1. 4H-CSi in P6_3mc, hexagonal, vacancy–F defect pair (VC–FC), 4H polytype, charge 0, spin 1/2, on the quasi-cubic site of C and the quasi-cubic site of C, about C1 symmetry, nucleus: Si with 4 C at 1.88 to 1.92 Å, 3.11 Å from the atom with the most spin: r2SCAN on HSE06 geometries (remark: the isotropic part lacks core polarization) ²⁹Si a_iso -59.8 MHz, anisotropic part b of the silicon-29 hyperfine interaction (where A∥ = a + 2b) -1.56 MHz
2. Si, substitutional Ir atom (IrSi), charge 0, spin 1/2, about C3v symmetry, nucleus: Si with 4 Si at 2.35 to 2.36 Å, 7.62 Å from the atom with the most spin, mean of 3 alike: r2SCAN on HSE06 geometries (remark: rough, as it's sensitive to the k-mesh; the isotropic part lacks core polarization) ²⁹Si a_iso -6.10 MHz, anisotropic part b of the silicon-29 hyperfine interaction (where A∥ = a + 2b) -1.15 MHz
3. β-N4Si3, interstitial Si (Si_i), charge -1, spin 1/2, about Cs symmetry, nucleus: Si with 1 N at 2.08 Å and 1 Si at 2.28 Å, part of the defect and with the most spin: r2SCAN on HSE06 geometries (remark: the isotropic part lacks core polarization) ²⁹Si a_iso -34.3 MHz, anisotropic part b of the silicon-29 hyperfine interaction (where A∥ = a + 2b) -82.6 MHz
4. quartz (O2Si) in P3_221, trigonal, substitutional Al on the Si site (AlSi), charge +1, spin 1, about C2 symmetry, nucleus: Si with 4 O at 1.60 to 1.63 Å, 3.87 Å from the atom with the most spin, mean of 2 alike: r2SCAN on HSE06 geometries (remark: HSE06, which gave the structure, may spread the hole too far; the isotropic part lacks core polarization) ²⁹Si a_iso 2.78 MHz, anisotropic part b of the silicon-29 hyperfine interaction (where A∥ = a + 2b) -0.22 MHz